When the MoO2(100) (tugarinovite structure)–Os(0001) interface is calculated with r2SCAN+rVV10, the ideal work of separation (W_sep) is 2.08 J m-2, the work of adhesion (capped at twice the metal surface energy) is 2.08 J m-2, the wetting angle is 115 degrees and the interlayer distance at the interface is 1.96 angstrom. When a film of orthorhombic La2TiO5(001) on orthorhombic GeSe(001) is calculated with r2SCAN+rVV10, the separation work is 1.19 J m-2, the minimum interfacial distance is 1.78 angstrom and the interfacial dipole energy is -2.42 eV. We ran r2SCAN+rVV10 on a film of fcc Al(100) on orthorhombic TiP2S6(100) (remark: this method failed a lab check: work of separation) and found that its separation work is 0.92 J m-2. We ran r2SCAN+rVV10 on a film of cubic PrB6(111) on hexagonal MoSe2(0001) (remark: this method failed a lab check: work of separation) and found that its separation work is 0.44 J m-2. When a film of hexagonal C(0001) on monoclinic PbTi3O7(001) is calculated with r2SCAN+rVV10 (remark: this method failed a lab check: work of separation), the separation work is 0.31 J m-2. We ran r2SCAN+rVV10 on a film of tetragonal MoSi2(110) on cubic ZnSe(110) (remark: this method failed a lab check: work of separation) and found that its separation work is 0.98 J m-2. When Im-3m Ta(110) on P-6m2 MoC(10-10) is calculated with r2SCAN+rVV10, the separation work is 6.28 J m-2, the minimum interfacial distance is 2.16 angstrom and the contact potential difference (CPD) is -0.51 eV. When a film of orthorhombic ScSi(010) on tetragonal HgCdTe2(100) [zincblende (110)] is calculated with r2SCAN+rVV10 (remark: this method failed a lab check: work of separation), the separation work is 1.20 J m-2.